NH₃-assisted hydrolysis of the Si–N bond in the SiCN cluster model Si(CH₂SiH₃)(OH)₂-NHSiH₃ in aqueous solution, 3 additional explicit H₂O, etchant at 1 mol L⁻¹, associative reaction path by ωB97M-V/C-PCM//B3LYP-D4 (remark: this method missed its lab check; the change with temperature is unreliable; ωB97M-V's Si-N barriers are far below those from measured etch rates) => log10 of the pseudo-first-order Eyring rate constant per bond in s⁻¹ at 80 °C and 1 mol/L etchant -0.5
aqueous-phase Si–N bond cleavage by H2O in the silicon nitride model cluster Si(NH₂)₃-NH₂, pure water, 2 explicit water molecules added, via the associative pathway by r2SCAN-D4/SMD//B3LYP-D4 (remark: this method missed its lab check; the change with temperature is unreliable; ωB97M-V's Si-N barriers are far below those from measured etch rates) => decadic logarithm of the Eyring–Polanyi rate per bond in s⁻¹ at 80 °C in neat water 1.5, decadic logarithm of the Eyring–Polanyi rate per bond in s⁻¹ at 160 °C in neat water 2.1
titanium silicate model compound SiF₃-OTi(OH)₃ undergoing H₃PO₄-facilitated Si–O hydrolysis in water, 3 additional explicit H₂O, etchant at 1 mol L⁻¹, associative reaction path by PBE0-D3(BJ)/SMD//B3LYP-D4 (remark: this method missed its lab check; the change with temperature is unreliable; the metal has fewer neighbors than in many solids, so may react far more easily than its film; the metal may hold too few waters; forms with a further bridge, which can be much lower, were left out) => log10 of the pseudo-first-order Eyring rate constant per bond in s⁻¹ at 80 °C and 1 mol/L etchant 3.1, log10 of the pseudo-first-order Eyring rate constant per bond in s⁻¹ at 160 °C and 1 mol/L etchant 2.5
aqueous cleavage of the Si-Si bond of SiF3-SiH2CH3 (a cluster model of carbon-doped silicon) by F⁻, 3 additional explicit H₂O, etchant at 1 mol L⁻¹, associative reaction path by LC-ωPBE-D3(BJ)/SMD//B3LYP-D4 (remark: this method missed its lab check; the change with temperature is unreliable) => log10 of the pseudo-first-order Eyring rate constant per bond in s⁻¹ at 80 °C and 1 mol/L etchant -3.6
the aqueous cleavage of the Si-O bond of Si(CH3)(OH)2-OSiH3 (a cluster model of a low-k organosilicate) by HF, 4 further explicit waters, etchant at 1 mol/L, associative path by PBE0-D3(BJ)/SMD//B3LYP-D4 (remark: this method missed its lab check; the change with temperature is unreliable) => log10 of the pseudo-first-order Eyring rate constant per bond in s⁻¹ at 80 °C and 1 mol/L etchant 1.1
aqueous oxidation of the Si-P bond of Si(OH)3-PH2 (a cluster model of phosphorus-doped silicon) by HO2⁻, 3 more waters included explicitly, 1 mol dm⁻³ etchant, oxidation proceeds stepwise by r2SCAN-D4/SMD//B3LYP-D4 (remark: this method missed its lab check; the change with temperature is unreliable) => log10 of the pseudo-first-order Eyring rate constant per bond in s⁻¹ at 80 °C and 1 mol/L etchant 6.4
scission of the germanium–oxygen bond in Ge(OH)₃-OSiH₃ (a molecular model for the oxide of SiGe) by H₃PO₄ in water, 2 additional explicit H₂O, etchant at 1 mol L⁻¹, associative reaction path by LC-ωPBE-D3(BJ)/SMD//B3LYP-D4 (remark: this method missed its lab check; the change with temperature is unreliable) => log10 of the pseudo-first-order Eyring rate constant per bond in s⁻¹ at 80 °C and 1 mol/L etchant 4.8, log10 of the pseudo-first-order Eyring rate constant per bond in s⁻¹ at 160 °C and 1 mol/L etchant 4.3
acid hydrolysis of the Si-O bond in Si(OH)₃-OH by aqueous H₃O⁺, 6 additional explicit H₂O, etchant at 1 mol L⁻¹, associative reaction path by PBE0-D3(BJ)/SMD//B3LYP-D4 (remark: this method missed its lab check; the change with temperature is unreliable; probably too high, as the hydronium must stay beside the bond) => log10 of the pseudo-first-order Eyring rate constant per bond in s⁻¹ at 80 °C and 1 mol/L etchant 1.8, log10 of the pseudo-first-order Eyring rate constant per bond in s⁻¹ at 160 °C and 1 mol/L etchant 1.9